DFT results

AB-type thermal ALD of Rh on the Rh(111) surface (A = Rh(hfac)(CO)₂, B = CH₃CH(CH₃)OH), doses: 10 Pa for 2 s then 100 Pa for 10 s, with 5 s purges, hfac: hexafluoroacetylacetonate | a mean-field microkinetic model on rev-vdW-DF2 (worse than guessing on published processes) (remark: this model missed its lab check; the model has no sink for the precursor's carbon, so any that stays limits growth; no growth of Rh, with solid C favoured; that may be false, as this functional puts deposition too far uphill) | net growth per cycle (GPC) of Rh at 100 °C: 0.00 atoms/nm² | net growth per cycle (GPC) of Rh at 200 °C: 0.00 atoms/nm²